[EV93] ordered CdS0.625Te0.375 in P3m1, no. 156: hole mass (harmonic mean over directions) = 0.348 m_e
[MS1] AgTlSiSe4 in I-4 (remark: doubtful): hole mass (harmonic mean over directions) = 1.092 m_e